Relaxed structures from a DFT study of interstitial Ti in HfZrO4 (P21)

They can include metastable forms and reference structures, such as a clean host or a free molecule. Learned potentials proposed many of the starting structures, and made any amorphous part.

A periodic cell (Hf16O64TiZr16, charge +2, atomic moments summing to 1.8 μB), relaxed in r2SCAN with forces of up to 0.23 eV/Å left:
97
Lattice="-0.0046 0 10.5321 10.0993 0 5.2652 -0.0023 10.1551 5.266" pbc="T T T"
O 2.207 0.838 1.942
Zr 0.941 2.599 2.492
O 2.729 3.391 3.445
O 4.955 1.394 3.55
O 0.158 1.27 3.873
O 0.187 6.356 3.892
O 0.146 3.837 4.079
O 2.819 0.713 4.564
O 2.851 5.889 4.599
Hf 3.86 2.519 5.149
Hf 1.196 5.07 5.448
Hf 1.184 0.004 5.453
O 7.248 3.287 5.945
O 2.174 3.284 5.97
O 2.313 8.509 6.096
O 4.925 1.219 6.321
O 9.888 1.285 6.471
O 4.865 6.343 6.494
O 4.855 3.784 6.688
O 7.253 0.691 7.171
O 2.176 0.761 7.169
O 2.171 5.816 7.182
O 7.209 5.786 7.2
Zr 6.278 2.54 7.684
Zr 1.145 2.557 7.723
Zr 1.158 7.604 7.748
Zr 6.29 7.597 7.761
Zr 3.893 5.13 8.056
Zr 8.899 5.121 8.088
Zr 3.81 9.892 8.083
O 2.846 3.325 8.549
O 7.97 3.242 8.586
O 2.871 8.179 8.709
O 7.955 8.355 8.664
O 5.185 1.246 8.938
O 0.144 1.271 9.139
O 0.222 6.344 9.17
O 5.26 6.363 9.174
O 0.229 3.808 9.346
O 5.295 3.815 9.297
O 0.22 8.884 9.35
O 5.232 8.905 9.375
O 2.811 0.745 9.742
O 7.881 0.771 9.803
O 7.889 5.837 9.845
O 2.903 5.76 9.879
Hf 3.889 2.495 10.075
Hf 8.913 2.544 10.372
Hf 3.894 7.567 10.441
Hf 8.973 7.615 10.379
Hf 1.184 0.035 10.706
Hf 1.212 5.073 10.72
Hf 6.236 5.07 10.717
Hf 6.309 10.069 10.742
O 7.247 3.289 11.226
O 2.25 3.225 11.303
O 2.257 8.399 11.307
O 7.31 8.352 11.281
O 4.923 1.265 11.502
O 9.894 1.274 11.735
O 4.879 6.31 11.792
O 9.928 6.361 11.755
O 9.901 3.824 11.94
O 9.952 8.901 11.936
O 4.842 3.764 12.026
O 4.923 8.824 11.97
O 7.244 0.704 12.424
O 2.181 5.806 12.462
O 7.232 5.78 12.466
Ti 3.614 2.284 12.66
Zr 6.394 2.499 12.999
Zr 1.195 7.616 13.025
Zr 6.284 7.598 13.05
Zr 3.839 10.086 13.25
Zr 8.947 5.12 13.358
Zr 3.887 5.2 13.408
Zr 8.917 10.134 13.35
O 7.978 3.317 13.894
O 2.906 8.299 13.922
O 7.972 8.324 13.911
O 5.267 6.374 14.453
O 5.187 3.826 14.639
O 0.23 8.9 14.63
O 5.253 8.887 14.615
O 7.783 0.846 15.012
O 7.909 5.83 15.115
Hf 8.922 2.567 15.612
Hf 3.901 7.65 15.676
Hf 8.96 7.604 15.667
Hf 6.265 10.117 15.932
Hf 6.218 5.069 15.971
O 7.302 8.358 16.533
O 9.934 6.352 17.028
O 9.862 3.85 17.163
O 4.945 8.853 17.226
O 9.942 8.881 17.23
Zr 8.939 10.149 18.592

A periodic cell (Hf16O64TiZr16), relaxed in r2SCAN with forces of up to 0.22 eV/Å left:
97
Lattice="-0.0046 0 10.5321 10.0993 0 5.2652 -0.0023 10.1551 5.266" pbc="T T T"
O 2.225 0.834 1.853
Zr 1.196 2.584 2.447
Zr 3.876 0.049 2.8
O 2.879 3.27 3.367
O 0.192 1.285 3.836
O 0.193 6.344 3.834
O 5.237 1.271 3.884
O 0.181 3.813 4.039
O 2.81 5.879 4.54
O 7.902 0.742 4.578
O 2.838 0.778 4.559
Hf 3.867 2.542 5.123
Hf 1.163 0.024 5.43
Hf 1.145 5.104 5.404
Hf 6.236 0.009 5.455
O 2.209 3.321 5.976
O 7.254 3.27 6.001
O 2.207 8.385 6.002
O 4.854 1.267 6.47
O 9.913 1.279 6.469
O 4.838 6.355 6.489
O 4.871 3.79 6.69
O 2.114 5.813 7.098
O 2.158 0.75 7.173
O 7.215 0.739 7.202
O 7.154 5.765 7.245
Zr 1.171 2.552 7.734
Zr 6.219 2.55 7.756
Zr 1.216 7.587 7.781
Zr 6.193 7.597 7.793
Zr 3.792 5.056 8.007
Zr 8.919 0.004 8.066
Zr 8.896 5.101 8.069
O 2.85 3.249 8.628
O 7.925 8.33 8.62
O 2.857 8.482 8.619
O 7.891 3.29 8.666
O 5.221 1.243 9.114
O 0.172 1.268 9.132
O 0.039 6.375 9.094
O 5.067 6.307 9.224
O 0.175 3.806 9.314
O 5.264 8.892 9.335
O 5.164 3.808 9.447
O 0.172 8.893 9.364
O 2.506 6.127 9.58
O 2.809 0.681 9.79
O 7.904 0.746 9.843
O 7.906 5.881 9.806
Hf 3.829 7.708 10.348
Hf 3.887 2.371 10.37
Hf 8.95 2.533 10.357
Hf 8.929 7.641 10.372
Ti 3.719 4.966 10.719
Hf 1.013 5.13 10.665
Hf 6.35 5.031 10.757
O 2.259 3.428 11.199
O 7.319 3.28 11.294
O 7.28 8.397 11.27
O 2.2 8.456 11.273
O 4.909 1.23 11.747
O 9.901 1.276 11.724
O 9.882 6.357 11.706
O 4.885 6.342 11.772
O 9.92 3.817 11.915
O 4.871 8.891 11.937
O 4.916 3.783 11.996
O 9.943 8.887 11.978
O 2.246 5.863 12.273
O 7.226 0.699 12.466
O 7.238 5.833 12.484
Zr 6.24 2.526 13.032
Zr 1.196 7.628 12.982
Zr 6.213 7.628 13.018
Zr 8.899 5.066 13.313
Zr 3.841 10.143 13.305
Zr 3.904 5.088 13.422
O 7.928 3.245 13.903
O 2.889 8.32 13.879
O 7.889 8.368 13.92
O 5.268 6.365 14.46
O 0.19 8.886 14.614
O 5.223 8.893 14.613
O 5.251 3.799 14.65
O 7.884 5.801 15.142
Hf 8.904 2.53 15.634
Hf 8.881 7.634 15.631
Hf 3.867 7.635 15.652
Hf 6.217 5.082 15.999
Hf 1.149 10.141 15.985
Hf 6.254 10.109 15.985
O 7.219 8.332 16.545
O 9.849 6.378 17.027
O 9.89 3.818 17.189
O 4.861 8.875 17.233
O 9.909 8.894 17.212
Zr 8.916 10.151 18.601

A periodic cell (Hf16O64TiZr16, charge +1, atomic moments summing to 0.9 μB), relaxed in r2SCAN with forces of up to 0.33 eV/Å left:
97
Lattice="-0.0046 0 10.5321 10.0993 0 5.2652 -0.0023 10.1551 5.266" pbc="T T T"
O 2.235 0.819 1.821
Zr 1.205 2.571 2.454
Zr 3.888 0.047 2.757
O 2.886 3.247 3.371
O 0.211 1.278 3.825
O 5.241 1.27 3.841
O 0.21 6.339 3.838
O 0.19 3.811 4.044
O 2.862 0.735 4.529
O 7.918 0.756 4.534
O 2.818 5.886 4.597
Hf 3.872 2.509 5.125
Hf 1.185 0.004 5.412
Hf 6.271 0.007 5.411
Hf 1.159 5.09 5.427
O 2.217 3.309 5.958
O 7.288 3.269 5.992
O 2.216 8.378 5.984
O 4.884 1.243 6.431
O 9.922 1.277 6.458
O 4.842 6.341 6.477
O 4.908 3.781 6.741
O 2.182 0.738 7.137
O 7.241 0.729 7.16
O 2.128 5.777 7.172
O 7.188 5.782 7.224
Zr 1.179 2.546 7.709
Zr 6.271 2.515 7.722
Zr 1.214 7.601 7.74
Zr 6.221 7.607 7.75
Zr 8.941 0.006 8.046
Zr 3.84 5.051 8.03
Zr 8.912 5.099 8.071
O 2.879 3.197 8.575
O 7.948 8.329 8.598
O 2.89 8.425 8.592
O 7.885 3.307 8.664
O 5.221 1.244 9.064
O 0.196 1.261 9.115
O 5.153 6.344 9.146
O 0.111 6.37 9.113
O 0.193 3.805 9.31
O 0.194 8.892 9.321
O 5.284 8.916 9.292
O 5.101 3.839 9.527
O 2.823 0.61 9.744
O 2.647 6.031 9.7
O 7.908 0.758 9.798
O 7.93 5.864 9.815
Hf 3.839 2.287 10.286
Hf 8.958 2.535 10.35
Hf 8.947 7.634 10.347
Hf 3.897 7.751 10.303
Hf 6.363 5.024 10.741
Hf 0.984 5.132 10.68
Ti 3.655 4.859 10.929
O 2.266 3.36 11.168
O 2.237 8.416 11.246
O 7.289 8.384 11.234
O 7.325 3.275 11.272
O 4.915 1.257 11.699
O 9.916 1.266 11.703
O 4.836 6.349 11.699
O 9.9 6.36 11.717
O 9.923 3.814 11.915
O 4.897 8.873 11.884
O 9.946 8.889 11.935
O 4.994 3.836 12.105
O 2.21 5.761 12.328
O 7.241 0.696 12.433
O 7.223 5.819 12.472
Zr 6.27 2.52 13.039
Zr 1.214 7.607 12.977
Zr 6.237 7.621 12.995
Zr 3.859 10.108 13.249
Zr 8.915 5.08 13.316
Zr 3.902 5.068 13.509
O 2.927 8.276 13.842
O 7.943 3.269 13.896
O 7.92 8.35 13.881
O 5.297 6.364 14.454
O 0.215 8.876 14.578
O 5.251 8.896 14.57
O 5.246 3.787 14.716
O 7.915 5.804 15.124
Hf 8.928 2.526 15.614
Hf 3.892 7.645 15.643
Hf 8.903 7.638 15.612
Hf 6.245 5.079 16.003
Hf 1.143 10.131 15.963
Hf 6.267 10.124 15.953
O 7.244 8.35 16.505
O 9.845 6.382 17.028
O 9.917 3.816 17.187
O 4.875 8.884 17.189
O 9.943 8.886 17.181
Zr 8.936 10.145 18.568

A periodic cell (Hf16O64TiZr16, charge +1, net moment 3 μB), relaxed in HSE06 with forces of up to 0.10 eV/Å left:
97
Lattice="-0.0046 0 10.5321 10.0993 0 5.2652 -0.0023 10.1551 5.266" pbc="T T T"
O 2.168 0.763 1.91
Zr 0.996 2.548 2.52
O 4.955 1.4 3.54
O 2.699 3.479 3.457
O 0.135 1.248 3.88
O 0.17 6.342 3.853
O 0.104 3.824 4.087
O 2.8 0.724 4.556
O 2.845 5.906 4.581
Hf 3.848 2.527 5.114
Hf 1.193 5.057 5.421
O 7.239 3.292 5.949
O 2.157 3.271 5.972
O 2.256 8.456 6.056
O 4.912 1.235 6.318
O 9.863 1.264 6.469
O 4.862 6.349 6.488
O 4.845 3.794 6.671
O 7.243 0.699 7.166
O 2.172 0.761 7.16
O 2.174 5.817 7.171
O 7.216 5.804 7.19
Zr 1.139 2.548 7.717
Zr 6.257 2.54 7.666
Zr 1.147 7.596 7.728
Zr 6.261 7.6 7.748
Zr 3.879 5.127 8.038
Zr 8.893 5.087 8.071
Zr 3.795 9.934 8.094
O 2.83 3.333 8.53
O 7.926 3.243 8.578
O 2.837 8.209 8.688
O 7.911 8.369 8.651
O 5.178 1.251 8.922
O 0.135 1.265 9.121
O 0.2 6.337 9.135
O 5.237 6.368 9.143
O 0.207 3.802 9.331
O 5.285 3.826 9.258
O 0.189 8.873 9.331
O 5.207 8.905 9.366
O 2.809 0.747 9.73
O 7.872 0.754 9.791
O 2.894 5.761 9.848
O 7.884 5.828 9.818
Hf 3.892 2.507 10.072
Hf 8.894 2.532 10.365
Hf 3.868 7.569 10.423
Hf 8.947 7.597 10.364
Hf 1.168 0.021 10.698
Hf 1.207 5.052 10.722
Hf 6.219 5.075 10.712
Hf 1.158 10.15 10.713
Hf 6.29 10.075 10.728
O 7.24 3.298 11.228
O 2.238 3.233 11.273
O 7.278 8.347 11.274
O 2.219 8.389 11.291
O 4.916 1.275 11.505
O 9.885 1.267 11.744
O 9.927 6.345 11.736
O 4.88 6.333 11.776
O 9.924 8.883 11.938
O 4.874 3.799 12.002
O 9.902 3.814 11.954
O 4.9 8.843 11.969
O 7.242 0.726 12.422
O 2.2 5.836 12.441
O 7.243 5.806 12.453
Ti 3.559 2.304 12.609
Zr 6.357 2.52 12.986
Zr 1.18 7.607 13.01
Zr 6.254 7.6 13.031
Zr 8.936 5.102 13.34
Zr 3.823 10.098 13.253
Zr 8.903 10.13 13.337
Zr 3.878 5.16 13.396
O 7.946 3.318 13.887
O 2.867 8.333 13.902
O 7.929 8.336 13.9
O 5.252 6.372 14.426
O 5.192 3.831 14.623
O 0.19 8.885 14.607
O 5.226 8.89 14.597
O 7.791 0.831 15.009
O 7.909 5.821 15.095
Hf 8.921 2.558 15.619
Hf 3.873 7.648 15.657
Hf 8.939 7.595 15.65
Hf 6.244 10.118 15.929
Hf 6.212 5.079 15.96
O 7.267 8.347 16.528
O 9.928 6.342 17.015
O 9.884 3.831 17.183
O 4.911 8.861 17.232
O 9.918 8.875 17.232
Zr 8.917 10.147 18.59

A periodic cell (Hf16O64TiZr16, charge +1, net moment 1 μB), relaxed in HSE06 with forces of up to 0.13 eV/Å left:
97
Lattice="-0.0046 0 10.5321 10.0993 0 5.2652 -0.0023 10.1551 5.266" pbc="T T T"
O 2.206 0.795 1.93
Zr 1.012 2.559 2.466
O 2.707 3.468 3.478
O 4.989 1.367 3.587
O 0.168 6.349 3.847
O 0.148 1.251 3.861
O 0.115 3.83 4.067
O 2.807 0.734 4.548
O 2.843 5.904 4.573
Hf 3.851 2.527 5.142
Hf 1.165 0.004 5.437
Hf 1.188 5.058 5.421
O 2.155 3.276 5.98
O 7.226 3.28 5.951
O 2.251 8.449 6.051
O 4.913 1.231 6.34
O 9.874 1.264 6.457
O 4.858 6.339 6.484
O 4.848 3.788 6.684
O 7.245 0.701 7.165
O 2.175 0.763 7.162
O 2.176 5.816 7.172
O 7.219 5.8 7.182
Zr 1.137 2.548 7.716
Zr 6.251 2.53 7.684
Zr 1.146 7.591 7.73
Zr 6.268 7.59 7.744
Zr 3.874 5.114 8.046
Zr 8.897 5.088 8.064
Zr 3.817 9.925 8.096
O 2.822 3.324 8.547
O 7.928 3.253 8.572
O 7.914 8.366 8.645
O 2.835 8.204 8.688
O 5.168 1.252 8.94
O 0.135 1.264 9.112
O 0.189 6.333 9.128
O 5.234 6.357 9.137
O 0.202 3.798 9.324
O 5.269 3.816 9.28
O 0.19 8.873 9.331
O 5.211 8.883 9.368
O 2.806 0.741 9.747
O 7.875 0.763 9.783
O 2.886 5.762 9.848
O 7.883 5.833 9.811
Hf 3.87 2.506 10.108
Hf 8.902 2.538 10.351
Hf 3.866 7.562 10.421
Hf 8.946 7.602 10.362
Hf 1.167 0.015 10.697
Hf 1.194 5.056 10.709
Hf 6.225 5.071 10.701
Hf 6.283 10.083 10.721
O 7.24 3.304 11.208
O 2.244 3.238 11.3
O 2.225 8.397 11.292
O 7.279 8.354 11.271
O 4.929 1.293 11.526
O 9.891 1.273 11.733
O 9.924 6.346 11.732
O 4.88 6.327 11.779
O 9.9 3.815 11.943
O 9.93 8.886 11.943
O 4.832 3.796 12.005
O 4.901 8.842 11.972
O 7.247 0.711 12.411
O 2.191 5.84 12.435
O 7.239 5.811 12.448
Ti 3.599 2.311 12.731
Zr 6.32 2.505 12.955
Zr 1.176 7.617 13.005
Zr 6.263 7.608 13.027
Zr 8.922 5.092 13.335
Zr 3.827 10.099 13.259
Zr 8.911 10.139 13.335
Zr 3.872 5.198 13.389
O 7.927 3.32 13.884
O 2.873 8.326 13.899
O 7.931 8.346 13.897
O 5.25 6.378 14.421
O 5.17 3.83 14.614
O 0.193 8.89 14.607
O 5.226 8.893 14.6
O 7.804 0.812 15.011
O 7.899 5.825 15.089
Hf 8.902 2.555 15.6
Hf 8.936 7.598 15.645
Hf 3.877 7.649 15.661
Hf 6.25 10.122 15.929
Hf 6.21 5.064 15.955
O 7.268 8.345 16.524
O 9.931 6.35 17.01
O 9.868 3.838 17.157
O 4.919 8.857 17.225
O 9.92 8.88 17.227
Zr 8.915 10.149 18.584

A periodic cell (Hf16O64TiZr16, charge +4), relaxed in DD-RSH-CAM with forces of up to 0.11 eV/Å left:
97
Lattice="-0.0046 0 10.5321 10.0993 0 5.2652 -0.0023 10.1551 5.266" pbc="T T T"
Zr 1.151 2.499 2.458
O 2.733 3.125 3.506
O 0.135 1.234 3.749
O 5.108 1.266 3.747
O 0.214 6.316 3.801
O 0.111 3.781 4.087
O 2.732 0.566 4.292
O 4.989 3.708 4.685
O 2.686 6.026 4.699
Hf 3.612 2.148 5.222
Hf 1.073 5.072 5.503
O 2.273 3.443 6.042
O 2.282 8.493 6.016
O 7.423 3.288 6.123
O 5.014 1.224 6.407
O 9.975 1.249 6.398
O 4.888 6.328 6.416
O 2.425 0.963 6.808
O 7.369 0.691 7.011
O 7.376 5.965 7.138
O 5.25 3.881 7.247
O 2.144 5.815 7.249
Zr 1.19 2.518 7.669
Zr 1.205 7.577 7.694
Zr 6.241 7.624 7.694
Zr 6.45 2.353 7.777
Zr 3.868 10.154 7.898
Zr 3.858 5.026 8.065
Zr 8.963 5.096 8.056
O 2.879 8.335 8.541
O 2.783 3.232 8.63
O 7.898 8.428 8.612
O 7.713 3.547 8.832
O 0.146 1.231 8.996
O 5.111 1.329 9.036
O 5.194 6.363 8.973
O 0.147 6.311 9.08
O 5.261 8.933 9.201
O 0.098 3.758 9.31
O 0.147 8.83 9.293
O 2.696 0.618 9.488
O 7.767 0.935 9.569
O 7.961 5.95 9.73
O 2.801 5.859 9.91
O 4.734 4.017 9.968
Hf 3.933 7.745 10.233
Hf 3.619 2.167 10.312
Hf 8.943 7.648 10.313
Hf 8.905 2.513 10.363
Hf 6.277 0.021 10.62
Hf 6.489 5.023 10.613
Hf 0.96 5.052 10.58
Hf 1.138 10.032 10.64
Hf 6.299 10.105 10.597
O 2.363 3.531 11.234
O 7.292 8.378 11.231
O 7.25 3.298 11.329
Ti 3.708 4.941 11.323
O 2.269 8.38 11.252
O 4.964 6.345 11.454
O 9.964 1.217 11.631
O 4.953 1.316 11.638
O 9.883 6.358 11.722
O 4.912 8.838 11.842
O 9.968 8.875 11.893
O 2.403 1.041 12.048
O 9.892 3.772 11.972
O 7.317 0.814 12.307
O 7.245 5.838 12.37
O 4.88 4.006 12.489
O 2.493 5.721 12.516
Zr 6.267 2.458 13.037
Zr 1.276 7.579 13.016
Zr 6.24 7.575 12.96
Zr 3.917 10.101 13.18
Zr 8.848 5.07 13.33
Zr 8.938 10.066 13.257
O 2.927 8.346 13.832
O 7.892 8.336 13.867
O 7.767 3.373 13.977
Zr 3.816 4.865 14.106
O 5.23 6.33 14.392
O 0.216 8.846 14.527
O 5.268 8.934 14.497
O 7.842 0.818 14.915
O 7.902 5.815 15.087
Hf 8.896 2.458 15.576
Hf 8.884 7.569 15.624
Hf 3.934 7.688 15.625
Hf 1.132 10.088 15.888
Hf 6.321 4.994 16.157
O 7.325 8.491 16.495
O 10.023 6.344 16.988
O 4.923 8.91 17.12
O 10.009 3.805 17.224
O 10.003 8.84 17.21
Zr 8.919 10.107 18.488

A periodic cell (Hf16O64TiZr16, charge +3, net moment 1 μB), relaxed in DD-RSH-CAM with forces of up to 0.14 eV/Å left:
97
Lattice="-0.0046 0 10.5321 10.0993 0 5.2652 -0.0023 10.1551 5.266" pbc="T T T"
Zr 1.165 2.519 2.453
Zr 3.88 0.01 2.652
O 2.752 3.18 3.473
O 0.154 1.245 3.749
O 5.135 1.27 3.751
O 0.19 6.325 3.816
O 0.132 3.79 4.081
O 2.747 0.632 4.309
O 4.972 3.759 4.605
O 2.732 5.983 4.674
Hf 3.651 2.234 5.199
Hf 1.11 5.079 5.486
O 2.255 3.424 6.041
O 2.261 8.459 6.007
O 7.387 3.287 6.082
O 4.999 1.23 6.389
O 9.974 1.253 6.407
O 4.876 6.337 6.434
O 2.405 0.946 6.851
O 7.354 0.702 7.03
O 5.191 3.863 7.176
O 2.155 5.819 7.241
O 7.321 5.923 7.166
Zr 1.191 2.528 7.681
Zr 1.21 7.58 7.707
Zr 6.227 7.612 7.705
Zr 6.418 2.378 7.751
Zr 3.855 5.027 8.078
Zr 8.933 5.098 8.068
O 2.8 3.217 8.628
O 2.868 8.378 8.555
O 7.898 8.405 8.612
O 7.747 3.49 8.792
O 0.158 1.236 9.014
O 5.12 1.307 9.021
O 5.167 6.372 8.999
O 0.144 6.331 9.099
O 5.259 8.933 9.215
O 0.128 3.78 9.335
O 0.15 8.85 9.298
O 2.715 0.589 9.52
O 7.804 0.891 9.611
O 7.938 5.912 9.768
O 4.793 3.974 9.915
O 2.763 5.899 9.876
Hf 3.927 7.735 10.244
Hf 3.644 2.154 10.304
Hf 8.936 7.628 10.326
Hf 8.941 2.507 10.351
Hf 0.967 5.102 10.639
Hf 1.157 10.057 10.645
Hf 6.297 10.117 10.601
Hf 6.47 4.98 10.693
O 2.357 3.492 11.234
O 7.29 8.383 11.233
O 7.316 3.273 11.325
Ti 3.696 4.905 11.281
O 2.273 8.408 11.254
O 4.936 6.352 11.518
O 9.97 1.225 11.644
O 4.963 1.297 11.635
O 9.903 6.358 11.728
O 4.915 8.847 11.846
O 9.965 8.874 11.91
O 9.912 3.785 11.974
O 2.399 1.017 12.075
O 7.317 0.765 12.32
O 5.039 3.959 12.44
O 7.265 5.852 12.401
O 2.297 5.749 12.469
Zr 6.298 2.45 13.037
Zr 1.265 7.558 13.002
Zr 6.238 7.586 12.963
Zr 3.899 10.093 13.171
Zr 8.878 5.073 13.342
Zr 8.941 10.085 13.266
O 2.922 8.325 13.826
Zr 3.834 4.921 13.898
O 7.89 8.355 13.867
O 7.816 3.364 13.963
O 5.249 6.337 14.403
O 0.197 8.85 14.546
O 5.259 8.92 14.505
O 7.853 0.821 14.93
O 7.897 5.82 15.091
Hf 8.909 2.481 15.585
Hf 8.876 7.587 15.615
Hf 3.922 7.667 15.627
Hf 1.126 10.083 15.901
Hf 6.279 10.153 15.889
Hf 6.277 5.014 16.116
O 7.295 8.448 16.497
O 9.932 6.359 17.001
O 4.906 8.903 17.131
O 9.989 3.807 17.232
O 9.999 8.851 17.205
Zr 8.929 10.099 18.507

A periodic cell (Hf16O64TiZr16, charge +2, net moment 2 μB), relaxed in DD-RSH-CAM with forces of up to 0.22 eV/Å left:
97
Lattice="-0.0046 0 10.5321 10.0993 0 5.2652 -0.0023 10.1551 5.266" pbc="T T T"
O 2.261 0.873 1.789
Zr 1.186 2.562 2.47
Zr 3.857 0.034 2.748
O 2.813 3.289 3.429
O 0.171 1.281 3.798
O 5.188 1.28 3.799
O 0.18 6.342 3.828
O 0.135 3.809 4.076
O 2.822 0.742 4.489
O 2.792 5.916 4.628
Hf 3.817 2.459 5.166
Hf 1.132 5.08 5.458
O 2.215 3.35 6.013
O 7.296 3.296 6.025
O 2.209 8.41 6.014
O 4.91 1.223 6.415
O 9.93 1.281 6.455
O 4.85 6.338 6.462
O 4.951 3.778 6.864
O 7.279 0.748 7.119
O 2.223 0.788 7.098
O 2.159 5.83 7.202
O 7.236 5.855 7.207
Zr 1.168 2.53 7.715
Zr 6.307 2.46 7.711
Zr 1.191 7.608 7.734
Zr 6.214 7.618 7.747
Zr 3.845 5.054 8.021
Zr 8.9 5.097 8.086
O 2.813 3.239 8.6
O 2.839 8.423 8.611
O 7.895 8.384 8.624
O 7.799 3.382 8.703
O 5.16 1.282 9.028
O 0.155 1.262 9.081
O 0.118 6.361 9.114
O 5.139 6.377 9.062
O 0.126 3.808 9.337
O 0.149 8.892 9.326
O 5.233 8.924 9.29
O 2.785 0.603 9.698
O 7.864 0.808 9.743
O 4.954 3.919 9.662
O 2.71 5.92 9.777
O 7.914 5.887 9.804
Hf 3.761 2.26 10.273
Hf 3.887 7.725 10.308
Hf 8.924 2.526 10.365
Hf 8.927 7.633 10.355
Hf 6.379 5.038 10.739
Hf 0.942 5.119 10.68
Hf 1.171 10.136 10.682
Hf 6.261 10.136 10.652
Ti 3.639 4.834 11.084
O 2.25 3.376 11.203
O 7.297 3.309 11.296
O 2.229 8.407 11.265
O 7.272 8.393 11.256
O 4.861 6.344 11.648
O 4.908 1.283 11.679
O 9.928 1.263 11.69
O 9.909 6.364 11.732
O 4.895 8.861 11.906
O 9.918 3.813 11.969
O 9.939 8.896 11.954
O 4.998 3.905 12.242
O 7.266 0.758 12.402
O 2.228 5.762 12.382
O 7.249 5.868 12.452
Zr 6.256 2.512 13.048
Zr 1.21 7.595 12.997
Zr 6.234 7.623 12.996
Zr 3.845 10.092 13.233
Zr 8.888 5.078 13.332
Zr 8.929 10.149 13.314
Zr 3.869 5.055 13.655
O 7.862 3.331 13.926
O 2.891 8.298 13.854
O 7.877 8.388 13.894
O 5.263 6.37 14.434
O 0.178 8.877 14.585
O 5.222 8.915 14.571
O 5.146 3.802 14.826
O 7.875 0.787 15.022
O 7.901 5.836 15.107
Hf 8.898 2.508 15.613
Hf 8.878 7.643 15.625
Hf 3.88 7.67 15.659
Hf 6.255 10.145 15.946
Hf 6.26 5.074 16.039
Hf 1.122 10.123 15.959
O 7.245 8.401 16.526
O 9.866 6.383 17.023
O 9.925 3.827 17.231
O 4.874 8.9 17.207
O 9.954 8.883 17.22
Zr 8.915 10.136 18.558

A periodic cell (Hf16O64TiZr16, charge +1, net moment 1 μB), relaxed in DD-RSH-CAM with forces of up to 0.18 eV/Å left:
97
Lattice="-0.0046 0 10.5321 10.0993 0 5.2652 -0.0023 10.1551 5.266" pbc="T T T"
O 2.239 0.812 1.93
Zr 1.03 2.543 2.474
O 2.677 3.486 3.49
O 5.011 1.334 3.601
O 0.132 1.244 3.842
O 0.149 6.34 3.821
O 0.097 3.819 4.082
O 2.79 0.764 4.537
O 2.82 5.928 4.551
Hf 3.843 2.511 5.155
Hf 1.192 5.044 5.413
O 2.18 3.297 6.01
O 7.233 3.29 5.956
O 2.277 8.471 6.074
O 4.914 1.229 6.351
O 9.896 1.255 6.445
O 4.876 6.33 6.458
O 4.861 3.784 6.695
O 7.258 0.723 7.147
O 2.196 0.78 7.149
O 2.196 5.836 7.152
O 7.233 5.81 7.158
Zr 1.142 2.535 7.723
Zr 6.259 2.524 7.685
Zr 1.15 7.577 7.733
Zr 6.274 7.572 7.743
Zr 3.87 5.108 8.036
Zr 8.893 5.073 8.057
Zr 3.819 9.915 8.088
O 2.815 3.338 8.576
O 7.906 3.269 8.584
O 7.902 8.374 8.647
O 2.81 8.242 8.702
O 5.158 1.258 8.945
O 0.124 1.256 9.097
O 0.169 6.322 9.101
O 5.213 6.35 9.114
O 0.188 3.785 9.342
O 5.256 3.813 9.286
O 0.169 8.865 9.347
O 5.194 8.873 9.381
O 2.796 0.765 9.74
O 7.856 0.771 9.768
O 2.863 5.783 9.828
O 7.861 5.85 9.785
Hf 3.872 2.508 10.128
Hf 8.899 2.519 10.353
Hf 3.853 7.557 10.417
Hf 8.936 7.589 10.363
Hf 1.18 0.003 10.706
Hf 1.195 5.043 10.707
Hf 6.228 5.063 10.696
Hf 1.168 10.143 10.698
Hf 6.273 10.084 10.713
O 7.264 3.32 11.225
O 2.276 3.261 11.327
O 2.236 8.411 11.304
O 7.289 8.373 11.278
O 4.931 1.293 11.544
O 9.913 1.263 11.717
O 9.943 6.338 11.706
O 4.891 6.326 11.757
O 4.853 3.793 12.001
O 9.917 3.805 11.963
O 4.911 8.843 11.986
O 9.945 8.875 11.962
O 7.276 0.728 12.39
O 7.26 5.837 12.425
O 2.208 5.865 12.419
Ti 3.632 2.331 12.774
Zr 6.325 2.485 12.948
Zr 1.179 7.609 13.008
Zr 6.264 7.6 13.023
Zr 8.911 5.072 13.328
Zr 3.825 10.095 13.265
Zr 8.903 10.128 13.328
Zr 3.859 5.198 13.383
O 7.902 3.334 13.902
O 2.848 8.355 13.915
O 7.907 8.365 13.907
O 5.231 6.372 14.397
O 5.125 3.817 14.612
O 0.18 8.883 14.629
O 5.211 8.891 14.615
O 7.798 0.814 15.002
O 7.88 5.838 15.068
Hf 8.896 2.536 15.604
Hf 8.928 7.582 15.641
Hf 3.872 7.64 15.661
Hf 6.211 5.049 15.941
Hf 6.25 10.112 15.934
O 7.281 8.359 16.533
O 9.943 6.34 16.987
O 9.89 3.824 17.181
O 4.933 8.85 17.243
O 9.935 8.874 17.245
Zr 8.915 10.134 18.584
